the NiCuZnAl(110) surface (P4mm) (thickness t = 8.2 Å) was studied in HISS, where its computed bandgap equals 0.0 eV.
A K_Cs center in CsBF₄ (caesium tetrafluoroborate) (Pnma) (1 of 4 replaced) was studied in SCAN+rVV10 (remark: doubtful: it includes the strain energy of another functional's geometry), where its substitutional energy equals 0.2 eV.
Within DFT (r2SCAN), Sb substituting for Ge in KGeCl3 (P21/m) (1 in 6) is found to have a total spin magnetic moment of the cell of 1 μB and a maximum local spin moment of 0.233 μB.
A two-dimensional (2D) nanosheet of SnZnSe₂ (P6₃mc) (1-layer) was studied in r²SCAN+D3(BJ) (remark: doubtful), where its E_vac − E_CBM equals 4.9 eV.
Within WC, a Hg_In center in MgAg₂InF₇ (Imma) (1 of 4 replaced) is found to have a total spin magnetic moment of the cell of 1 μB and a maximum local spin moment of 0.310 μB.
Within DFT (PBEsol), V₃Fe₂ (P4/mmm) is found to have an elastic Debye temperature θD of 444.2 K.
the HfCoGe₂(100) surface (P4/nmm) (thickness t = 11.3 Å) was studied in PET-OMat-S (machine-learned potential), where its surface energy σ equals 1.6 J m-2.
A Sb_Pb center (site 2 of 3) in Pb₄SSe₃ (Imm2) (1 of 16 replaced) was studied in DFT (PBEsol) (remark: doubtful), where its substitutional energy equals 1.1 eV.
the TiTaCN(11-20) surface (R3m) (thickness t = 4.6 Å) was studied in DFT (PBEsol), where its surface energy σ equals 3.4 J m-2.
Within WC, a Nb_Si center in sinoite (disilicon dinitride oxide) (1 of 16 replaced) is found to have a total spin magnetic moment of the cell of 1 μB.
Within DFT (r2SCAN), a sheet of NbW3S8 (Pm) (1 layer) is found to have a mean density of states in a window of roughly ±0.2 eV centred on EF of 0.265 states/eV per atom.
Within DFT (r2SCAN), a Si_P center in CoPSe (cobalt phosphoselenide) (Pca2₁) (1 of 8 replaced) is found to have a substitutional energy of 1.4 eV.